## OH-terminated α-cristobalite SiO2(101) bearing 4.9 single Si–OH groups per square nanometer, C atom (bonded to 3 H and Al; one of 5 alike) of intact adsorbed Al2Me6, coverage 0.61 per nm²
r2SCAN ΔSCF on r2SCAN+rVV10 geometries results
remark: not checked against measurements; partly dissociated, with a bond stretched by over 18%
core-level C 1s binding-energy shift (relative to C bonded to 3 H and Al in gaseous Al2Me6): -0.53 eV
initial-state part of the C 1s shift (relative to C bonded to 3 H and Al in gaseous Al2Me6): 0.17 eV
final-state (screening) part of the C 1s shift (relative to C bonded to 3 H and Al in gaseous Al2Me6): -0.70 eV